Calculated properties

formula	space group	case	method	remark	E_surf [J m-2]	expt.
tetragonal Hf2VPt	P4/mmm, No. 123	(110)-oriented surface, d_slab = 6.9 Å	r2SCAN	-	1.72	-
calcium carbonate-IIIb	-	(100)-oriented surface, d_slab = 8.7 Å	LDA	doubtful: it includes the strain energy of another functional's geometry	0.56	CaCO3 (R-3c): surface energy 0.23 J/m² (single crystal, solid-vapour)
tetragonal LaZrAs	P4/nmm, No. 129	(001)-oriented surface, d_slab = 8.2 Å	PBEsol	-	0.73	-
Mg3YZn3	P63/m	(0001) surface, 9.1 Å film	PET-OMat-S (machine-learned potential)	-	0.76	-
Ag4TeSe5	I4/m	(110) surface, 6.2 Å film	HSE06	doubtful: it includes the strain energy of another functional's geometry	0.32	-
tetragonal LaSc2Al2	P4/mbm, No. 127	(100)-oriented surface, d_slab = 8.5 Å	SevenNet-l3i5 (machine-learned potential)	-	1.17	-
tetragonal Ti2PdSi2	P4/mbm, No. 127	(100)-oriented surface, d_slab = 12.4 Å	PBEsol	-	2.31	-
CaRhSiN	P4/nmm	(100) surface, 7.7 Å film	MACE-MPA-0 (machine-learned potential)	-	1.22	-
monoclinic Sc2CuGe2	C2/m, No. 12	(010)-oriented surface, d_slab = 6.0 Å	PBEsol	-	1.72	-
orthorhombic Sc2Te3 (scandium(III) telluride)	Fddd, No. 70	(001)-oriented surface, d_slab = 6.1 Å	HSE06	-	0.38	-
rhombohedral Sc4Pd2NiZn	R-3m, No. 166	(11-20)-oriented surface, d_slab = 9.2 Å	HSE03	doubtful: it includes the strain energy of another functional's geometry	1.25	-
tetragonal TaPd	P4/mmm, No. 123	(110)-oriented surface, d_slab = 9.8 Å	PBEsol	-	2.63	-
B1 silver(I) chloride	-	(001)-oriented surface, d_slab = 13.6 Å	PBEsol	-	0.20	-
orthorhombic CaAuIn2	Cmcm, No. 63	(110)-oriented surface, d_slab = 8.4 Å	r2SCAN	-	0.90	-
tetragonal MgPt5Pd2	I4/mmm, No. 139	(100)-oriented surface, d_slab = 7.8 Å	BEEF-vdW	doubtful: it includes the strain energy of another functional's geometry	1.74	-
monoclinic In2PSb	P21/m, No. 11	(010)-oriented surface, d_slab = 5.5 Å	r2SCAN	-	0.43	-
rhombohedral ZnO (zinc(II) oxide)	R3m, No. 160	(11-20)-oriented surface, d_slab = 8.1 Å	HSE06	-	1.02	-
Ti2Cr	I4/mmm	(101) surface, 11.6 Å film	r2SCAN+rVV10	-	2.74	-
In2NAs	Pmc21	(110) surface, 10.1 Å film	BEEF-vdW	doubtful: it includes the strain energy of another functional's geometry	0.49	-
cubic GdAu2In	Fm-3m, No. 225	(110)-oriented surface, d_slab = 4.9 Å	MS-PBEl	doubtful: it includes the strain energy of another functional's geometry	0.88	-
tetragonal AgCu	P4/nmm, No. 129	(001)-oriented surface, d_slab = 14.0 Å	r2SCAN	-	1.02	-
BaPd2InGe	P4/nmm	(100) surface, 4.5 Å film	r2SCAN	-	0.73	-
monoclinic Sc3TeSe	P21/m, No. 11	(010)-oriented surface, d_slab = 5.8 Å	PBEsol	doubtful: the cell's symmetry or starting geometry may have kept it from a lower structure	1.13	-
orthorhombic AgHgSI	P212121, No. 19	(010)-oriented surface, d_slab = 7.6 Å	PET-OMat-S (machine-learned potential)	-	0.06	-
orthorhombic ZrCuGe	Pnma, No. 62	(001)-oriented surface, d_slab = 14.6 Å	HISS	doubtful: it includes the strain energy of another functional's geometry	2.29	-
rhombohedral Mg4Pt2Ag	R-3m, No. 166	(10-11)-oriented surface, d_slab = 11.5 Å	r2SCAN	-	1.27	-
tetragonal HfTiMnRh	P4mm, No. 99	(110)-oriented surface, d_slab = 8.7 Å	PET-OMat-S (machine-learned potential)	-	2.10	-
tetragonal La4CuZn	P4/mmm, No. 123	(110)-oriented surface, d_slab = 7.9 Å	r2SCAN+SOC	doubtful: it includes the strain energy of another functional's geometry	0.75	-
orthorhombic Y6Au5Sn	Cmmm, No. 65	(010)-oriented surface, d_slab = 7.6 Å	HSE06	doubtful: it includes the strain energy of another functional's geometry	1.05	-
cubic Ti3Zn2N	P4132, No. 213	(001)-oriented surface, d_slab = 8.4 Å	HISS	doubtful: it includes the strain energy of another functional's geometry	2.20	-
tetragonal IrPtNi2Al4	I4mm, No. 107	(100)-oriented surface, d_slab = 10.1 Å	r2SCAN	-	1.67	-
rhombohedral Rb2K2CdP2	R-3m, No. 166	(11-20)-oriented surface, d_slab = 11.6 Å	MACE-MPA-0 (machine-learned potential)	-	0.22	-